Calculated properties

Experimentally, unstrained NiMn (L1_0, P4/mmm) has a band gap of 0 eV (a metal, no gap). DFT (PBE) gives NiMn in P4/mmm (+0.75% uniaxial strain along [001]) a calculated VBM–CBM gap of 0.00 eV.

In the lab, Ag (Fm-3m) shows a shear modulus of 27 GPa (approximate) and a Young's modulus of 83 GPa (polycrystal, annealed, commercial purity). r2SCAN meta-GGA predicts that hcp Ag in P6$_3$/mmc has an electronic density of states near the Fermi level (within about 0.2 eV) of 0.267 states/eV per atom, a G$_{VRH}$ of 30.32 GPa, a Hill-averaged Young's modulus of 82.91 GPa, an elastic modulus C$_{11}$ of 155.1 GPa, an elastic modulus C$_{12}$ of 93.33 GPa and an elastic modulus C$_{13}$ of 69.41 GPa.

PW91 predicts that Cr3Ge in Pm-3m has an electronic density of states near the Fermi level (within about 0.2 eV) of 1.375 states/eV per atom and an average band velocity magnitude at E$_F$ of 2.376 10⁵ m/s.

DFT-LDA predicts that SrCaS2 in R-3m has a lowest q = 0 optical phonon frequency ν$_{opt}$ (minus sign if imaginary) of 137.3 cm⁻¹, an ε$_∞$ (isotropic average) of 5.217, a mean long-wavelength refractive index of 2.284 and a birefringence (n$_e$ − n$_o$) of 0.005.

DFT (PBE) predicts that monoclinic TaNbN$_2$ in C2 ([100] axis strained uniaxially by -3.6%) has a lattice constant a of 3.968 angstrom, a b of 10.37 angstrom, a lattice constant c of 6.542 angstrom, a volumetric mass density of 11.73 g/cm3, an avg. NN distance r$_{NN}$ of 2.160 angstrom and a minimum distance from N to its nearest neighbors of 2.158 angstrom.

DFT (PBEsol) gives cubic GaN ([111] axis strained uniaxially by +1.5%) an energy difference ΔE with respect to the unstrained lattice of 2.795 meV per atom and a uniaxial stress (tension positive) of 5.378 GPa.

DFT-LDA predicts that tetragonal NaTaSO$_2$ in P4/mmm has an elastic modulus C$_{33}$ of 276.4 GPa, an elastic modulus C$_{44}$ of 49.39 GPa, a Poisson's ratio from the Hill-averaged bulk and shear moduli of 0.263, a polycrystalline longitudinal sound velocity of 6.876 km s⁻¹, a v$_t$ (polycrystal) of 3.897 km s⁻¹ and a θ$_D$^el of 523.9 K.

DFT (PBEsol) predicts that rhombohedral Ge$_3$Si$_{11}$ in R3m ([0001] axis strained uniaxially by -0.5%) has a calculated direct band gap of 0.943 eV.

SevenNet-l3i5 (machine-learned potential) gives monoclinic W$_2$Mo$_5$ in C2/m ([001] axis strained uniaxially by -0.5%) a volume per atom of 16.0 Å^3/atom.

PW91 gives Pt3Li in Pm-3m (remark: doubtful) an average band velocity magnitude at E$_F$ of 4.873 10⁵ m/s.

DFT (PBEsol) gives CdTiH3F3 in Pmmm (+1.2% uniaxial strain along [010]) a volume per atom of 15.2 Å^3/atom.

DFT-LDA predicts that hexagonal CuIn$_2$GeO$_6$ in P$\bar{6}$m2 ((11$\bar{2}$0) plane strained biaxially by -1.5%) has a strain component in the direction normal to (11$\bar{2}$0) of 3.857 %.

r2SCAN meta-GGA predicts that CoPdSi4 in R-3m has a ΔE$_f$ of -0.29 eV atom⁻¹.

EAM (force field) gives TiNi2Al in Fm-3m a lowest q = 0 optical phonon frequency ν$_{opt}$ (minus sign if imaginary) of 169.0 cm⁻¹.

revPBE predicts that trigonal Zr$_2$NbO$_6$ in P$\bar{3}$m1 has an electronic density of states near the Fermi level (within about 0.2 eV) of 0.659 states/eV per atom.

PBE+D3 gives tetragonal Sn$_2$GeSi in P$\bar{4}$m2 ((001) plane strained biaxially by -1%) an energy difference ΔE with respect to the unstrained lattice of 1.570 meV per atom and a mean in-plane stress (negative in compression) of -0.903 GPa.